intermetallic In2Ga9Sn (P4/mmm) | r2SCAN | ΔE_f 0.2 eV atom⁻¹
SmSeCl (Pmmn) | r2SCAN+rVV10 shifted to the HSE06 gap (remark: 4f levels left out) | lowest photon energy with direct absorption coefficient α_dir ≥ 1 μm⁻¹ 3.68 eV | calculated absorption threshold measured from the band-gap energy 0.47 eV | lowest photon energy with direct absorption coefficient α_dir ≥ 10 μm⁻¹ 3.79 eV | direct absorption coefficient at 589 nm 0.00 per μm | ideal solar cell efficiency η (thickness L = 0.5 μm, direct absorption) 0.6 %
zinc tin tungsten oxide (ZnSnWO6) (P-31c) | r2SCAN | mean atomic volume 11 Å^3/atom
AgSbOSe (P4/nmm) | r2SCAN | mean Bader atomic volume of silver 17.7 Å^3 | mean Bader atomic volume of antimony 17.8 Å^3 | mean Bader atomic volume of oxygen 12.1 Å^3 | mean Bader atomic volume of selenium 24.9 Å^3
barium chromium hafnium oxide (Ba3CrHf2O9) (C2/m) | r2SCAN+U | electron effective mass m_n* (density of states) 2.6 m_0 | N_C (300 K) 1.1e+20 cm⁻³ | separation between the lowest conduction band and the next one of the same spin 1.49 eV | m_h* 4.9 m_0 | m*_DOS,h 4.5 m_0 | VB effective density of states at 300 K 2.4e+20 cm⁻³
Zr5CoBi3 (P63/mcm) | r2SCAN | shear modulus G 58.2 GPa | E 147 GPa | ν 0.27 | mass density 9.61 g cm⁻³ | bulk modulus B 106 GPa | universal anisotropy factor A_U 0.08
barium lanthanum bismuth oxide (Ba2LaBiO6) (R-3) | r2SCAN | energy separation between the two highest valence bands 0.00 eV
L12 MgAg3 (Pm-3m) | r2SCAN | free-carrier plasma energy without interband screening 8.88 eV | lowest plasmon energy ħω_pl 7.27 eV | LSPR quality factor −ε′/ε″ (λ = 633 nm) 10 | solar absorptance of an opaque sample 13 % | T_vis of a 10 nm film 62 % | mean ε2 over 800–2500 nm (interband only, no Drude term) 2.4
Sc6PTe3Se2 (C2/m) | r2SCAN | σ_abs/V for a small spherical nanoparticle in water at λ = 400–700 nm 16 μm²/μm³ | σ_abs/V for a small spherical nanoparticle in water at λ = 700–1350 nm 10 μm²/μm³
yttrium cobalt arsenide (YCo2As2) (P4/nmm) | r2SCAN | interband part of Im ε(ω) at a photon energy of 0.5 eV 46 | interband part of Im ε(ω) at a photon energy of 0.75 eV 27 | interband part of Im ε(ω) at a photon energy of 1 eV 22 | interband part of Im ε(ω) at a photon energy of 1.25 eV 20 | interband part of Im ε(ω) at a photon energy of 1.5 eV 16 | interband part of Im ε(ω) at a photon energy of 2 eV 15
intermetallic Sc2ZrRh4Zn (R-3m) | r2SCAN | reflection dip wavelength λ_dip 520 nm | minimum reflectance of the dip 37 %
Ba2AuZnN (P21/m) | r2SCAN+rVV10 | electron occupation of the 5p subshell per barium atom 6.0 | mean energy of the filled barium 5p states measured from the Fermi level -13.75 eV | electron occupation of the 5d subshell per gold atom 9.8 | mean energy of the filled gold 5d states measured from the Fermi level -4.77 eV | electron occupation of the 3d subshell per zinc atom 10 | mean energy of the filled zinc 3d states measured from the Fermi level -7.48 eV
CH6CaN2O10Re2 (P-1) | r2SCAN+rVV10 | stiffness coefficient c24 3.1 GPa | stiffness coefficient c25 0.9 GPa | stiffness coefficient c26 1.8 GPa | stiffness coefficient c34 17.7 GPa | stiffness coefficient c35 6.6 GPa | stiffness coefficient c36 1.4 GPa
lithium barium nickel fluoride (LiBaNiF6) (Cc) | r2SCAN+U | saturation magnetisation μ_0M_s 0.090 T
Y5GeBi4 (I4/m) | r2SCAN+rVV10 | Fermi-level DOS including spin-orbit effects 0.23 per eV per atom
Na3Ni3IO8 (R-3m) | r2SCAN+U | effective hole mass parallel to the ab plane 4.0 m_0
lanthanum cobalt palladium germanide (La2CoPd3Ge4) (P4mm) | r2SCAN | electron occupation of the 4d subshell per palladium atom 9.2 | mean energy of the filled palladium 4d states measured from the Fermi level -3.54 eV | electron occupation of the 4s subshell per germanium atom 1.4 | mean energy of the filled germanium 4s states measured from the Fermi level -8.80 eV | electron occupation of the 4p subshell per germanium atom 2.8 | mean energy of the filled germanium 4p states measured from the Fermi level -3.07 eV
intermetallic Y2AgZn3Ga4 (P-4m2) | r2SCAN | incompressibility 88 GPa
C8H8N4O2 (P-1) | HSE06 | calculated smallest direct band-gap energy E_g,dir 3.80 eV | calculated E_g^SOC 3.79 eV
CdTi(PO4)2 (C2/m) | r2SCAN shifted to the HSE06 gap | lowest photon energy with direct absorption coefficient α_dir ≥ 1 μm⁻¹ 4.06 eV | calculated absorption threshold measured from the band-gap energy 0.16 eV | lowest photon energy with direct absorption coefficient α_dir ≥ 10 μm⁻¹ 4.60 eV | direct absorption coefficient at 589 nm 0.00 per μm | ideal solar cell efficiency η (thickness L = 0.5 μm, direct absorption) 0.0 %
Mg2TeSe (R-3m) | r2SCAN | electron occupation of the 5s subshell per tellurium atom 1.9 | band center ε_5s − E_VBM of occupied Te states -10.80 eV | electron occupation of the 5p subshell per tellurium atom 5.4 | band center ε_5p − E_VBM of occupied Te states -2.31 eV | electron occupation of the 4p subshell per selenium atom 5.4 | band center ε_4p − E_VBM of occupied Se states -3.03 eV
Zr3Au2Al4 (C2/m) | r2SCAN | Fermi-level density of states 0.45 per eV per atom
Pd4Pt2Cu3 (C2/m) | r2SCAN | σ_abs/V for a small spherical nanoparticle in water at λ = 400–700 nm 17 μm²/μm³ | σ_abs/V for a small spherical nanoparticle in water at λ = 700–1350 nm 3.7 μm²/μm³
strontium magnesium antimonide (SrMgSb2) (Pnma) | r2SCAN+rVV10 | real relative permittivity (n² − k²) at 633 nm 5.2 | imaginary part of the dielectric function at 633 nm 8.1
gold tin antimonide (Au6Sn2Sb) (C2/m) | r2SCAN | Fermi-level density of states 0.33 per eV per atom
indium sulfide (In2S3) (P6_1) | r2SCAN+rVV10 | effective hole mass parallel to the ab plane 3.9 m_0 | m_h* along c 2.6 m_0
intermetallic NbRh3In2 (P4/mmm) | r2SCAN | real relative permittivity (n² − k²) at 633 nm -1.5 | imaginary part of the dielectric function at 633 nm 24
NaRaTiNbO6 (F-43m) | r2SCAN shifted to the HSE06 gap | lowest photon energy with direct absorption coefficient α_dir ≥ 10 μm⁻¹ 3.66 eV | direct absorption coefficient at 589 nm 0.00 per μm | ideal solar cell efficiency η (thickness L = 0.5 μm, direct absorption) 2.6 %
CuSbS3 (R-3) | r2SCAN+rVV10 | stiffness coefficient c15 -3.0 GPa
intermetallic MoRuRhIr (Pmmm) | r2SCAN | electron occupation of the 4d subshell per molybdenum atom 5.0 | mean energy of the filled molybdenum 4d states measured from the Fermi level -3.53 eV | electron occupation of the 4d subshell per ruthenium atom 7.2 | mean energy of the filled ruthenium 4d states measured from the Fermi level -3.07 eV | electron occupation of the 4d subshell per rhodium atom 8.1 | mean energy of the filled rhodium 4d states measured from the Fermi level -3.46 eV
Hf2FeIr2CuGa2 (P-4m2) | r2SCAN + spin-orbit coupling | MAE density 2.06 MJ/m³ | MCA energy 1.6 meV per magnetic atom
cesium sodium neptunium chloride (CsNaNp2Cl8) (C2/m) | r2SCAN+rVV10 | hole effective mass along [100] 3.9 m_0 | m*_h,b 9.6 m_0